bare Si0.5Ge0.5(100), with buckled dimers (p(2×2)), recoil ejection of Ge from the surface, kick along the outward normal to the Ge atom, which has 3 Ge-Si bonds to the surface and lies 0.05 Å below the highest atom, 1.22 nm² cell at 0 K, one trajectory after a recoil of 8.459 eV by r2SCAN molecular dynamics -> mag. moment on the Ge (atomic spheres, 115.92 fs) 0.66 Bohr magnetons, mag. moment on the Ge (atomic spheres, 147.72 fs) 0.72 Bohr magnetons, mag. moment on the Ge (atomic spheres, 179.51 fs) 0.74 Bohr magnetons